compound & space group & functional & net magnetization [μB/atom] \\
\hline
monoclinic Ag₂ReCl₇ & C2/c, monoclinic & r2SCAN+rVV10 & 0.20 \\
FeNi5Al4 & P4/mmm & r2SCAN & 0.39 \\
beta-CoSO₄ & - & r2SCAN+U & 0.00 \\
triclinic Pd₇PtAu₄ & P1̄, triclinic & r2SCAN & 0.11 \\
orthorhombic FeAmO₃ & Pnma, orthorhombic & r2SCAN+U & 1.20 \\
orthorhombic Li₂MnGeO₄ & Pmn2₁, orthorhombic & r2SCAN+U & 0.00 \\
trigonal Ba₃ScPu₂O₉ & P3m1, trigonal & r2SCAN+U & 0.07 \\
monoclinic Na₃CeRh₂Se₆ & C2/m, monoclinic & r2SCAN & 0.08 \\